DFT results

orthorhombic ordered Ge0.5Si2.5C (space group Pmm2, No. 25), (001)-plane biaxial strain: +1% | r²SCAN (remark: doubtful: the gap is so narrow that the bands may be crossed or inverted) | calculated direct gap E_g,dir: 0.041 eV
rutile HfO2 (space group P42/mnm) | r2SCAN+rVV10 | calculated direct gap E_g,dir: 4.522 eV [observed: HfO2 (phase not stated): smallest direct gap 5.9 eV]